First-principles data

With r2SCAN+U, we obtain for F6LiMnV (P321) a distance to the next valence band of its spin of 0.00 eV and a distance to the valence top of the other spin of 0.42 eV.

With r²SCAN, we obtain for F6Mg2NaTl (P4/mmm) an electron density of states mass of 1.6 m_e, an effective density of conduction states at 300 K of 4.9e+19 per cm³, a distance to the next conduction band of 1.63 eV, a hole mass of 1.4 m_e, a hole density of states mass of 4.6 m_e and an effective density of valence states at 300 K of 2.5e+20 per cm³.

Calculations on Al2Ba3Sb4 (Pnma) with r2SCAN+rVV10 shifted to the HSE06 gap yield a calculated onset above band gap of 0.27 eV, an onset of direct absorption at 10 per μm of 1.97 eV, a direct absorption at 589 nm of 14 per μm and an efficiency of an ideal solar cell 0.5 μm thick by direct absorption of 23.0 %.

Calculations on AgIrO8S2 (C2/m) with r²SCAN yield an electron density of states mass of 7.2 m_e, an effective density of conduction states at 300 K of 4.8e+20 per cm³, a distance to the next conduction band of 0.53 eV, a hole mass of 2.8 m_e, a hole density of states mass of 7.8 m_e and an effective density of valence states at 300 K of 5.4e+20 per cm³.